Calculated properties

BaAu4Al4 (I4/m) / DFT-r2SCAN / electron occupation of the 5p subshell per barium atom: 6.0 / barycentre of the filled part of the Ba 5p band referenced to the Fermi energy: -14.41 eV / electron occupation of the 5d subshell per gold atom: 9.6 / barycentre of the filled part of the Au 5d band referenced to the Fermi energy: -5.72 eV / electron occupation of the 3p subshell per aluminum atom: 2.5 / barycentre of the filled part of the Al 3p band referenced to the Fermi energy: -4.04 eV
Ca3LaMg2 (Pmc21) / DFT-r2SCAN / site-projected magnetic moment of La: 0.12 Bohr magnetons